Simulation summary

Mo3Na4As3H in P6_3/m, #176 by r²SCAN+rVV10 -> V/N 19.4 Å³ per atom
Al2MgLa2O7(201) surface in P-42_1m, #113 by r2SCAN meta-GGA -> ionisation energy 5.65 eV